{"compound": "CuInZrTe2S", "space_group": "Cmcm", "method": "DFT (r2SCAN)", "V/N [Å^3/atom]": 25}
{"compound": "Sc3Cu2Ge4", "space_group": "C2/m", "method": "DFT (r2SCAN)", "reflectance (λ = 450 nm) [%]": 49, "reflectance (λ = 550 nm) [%]": 52, "reflectance (λ = 633 nm) [%]": 50, "reflectance (λ = 650 nm) [%]": 50}
{"compound": "C3HClS3", "space_group": "P21/c", "method": "r2SCAN+rVV10", "occupied Cl 3p band center relative to the valence band maximum [eV]": -4.05}
{"compound": "Ce2AlVO6", "space_group": "P21/c", "method": "r2SCAN+U", "hole effective mass at 19 degrees from the direction perpendicular to the bc plane [mₑ]": 12, "hole effective mass mh* at 19° from [001] [mₑ]": 15, "m*h,b [mₑ]": 20}
{"compound": "La8Zn2In", "space_group": "C2/m", "method": "DFT (r2SCAN)", "electronic density of states at the Fermi level N(EF) [per eV per atom]": 1.01}
{"compound": "Sn2NbCl8", "space_group": "C2/m", "method": "r2SCAN+rVV10", "effective mass of electrons [mₑ]": 3.30}
{"compound": "CaSc2Rh3", "space_group": "P4/mmm", "method": "DFT (r2SCAN)", "dNN(Sc–Rh) [angstrom]": 2.71, "dNN(Ca–Rh) [angstrom]": 3.00}
{"compound": "cubic Laves phase CeOs2", "method": "DFT (r2SCAN)", "modulus of elasticity in shear [GPa]": 24.1, "elastic modulus (E) [GPa]": 69.8, "Poisson coefficient": 0.45, "density [g cm⁻³]": 15.8, "hydrostatic bulk modulus [GPa]": 220, "elastic anisotropy (universal index)": 0.05}